Computed values

Crystal; Space group; System; Theory; Work function [eV]
TaV₂O₄F₂; P4₂/mnm; (101) face; DFT (r2SCAN); 3.75
ZnAl₆Si₂; C2/m; (110) face; r2SCAN+rVV10; 4.33
Sc2WB6; R-3m; (10-11) surface; DFT (r2SCAN); 3.41
Ti₆Ge₂N₉; R3̄m; (0001) face; DFT (r2SCAN); 5.29
Ba₄ScNb₃O₁₂; Im3̄m; (210) face; DFT (r2SCAN); 1.57
TlS; Fm-3m; (331) surface; DFT (r2SCAN); 4.43
Nb2Ru6B; Fm-3m; (331) surface; DFT (r2SCAN); 4.45
Ti₂MoCu; P4/mmm; (110) face; DFT (r2SCAN); 4.40
CoNi₂Pt; P4/mmm; (221) face; DFT (r2SCAN); 4.71
Hf2TiPt3Zn3; Pnma; (120) surface; DFT (r2SCAN); 4.27
ScRh₂In; Fm3̄m; (331) face; DFT (r2SCAN); 3.89
NdNi₂Sb₂; I4/mmm; (103) face, NSP calculation; DFT (r2SCAN); 3.99
Sr₅Ru₂O₉; I4/mmm; (001) face; DFT (r2SCAN); 2.42
alpha-ThSi2-type LaSi2; I41/amd; (112) surface; DFT (r2SCAN); 3.69
Hf₆Al₇; R3̄m; (202̄5) face; DFT (r2SCAN); 3.83
Sc₃Zn₂Al₆Ge; Pmmm; (113) face; DFT-PBEsol; 4.24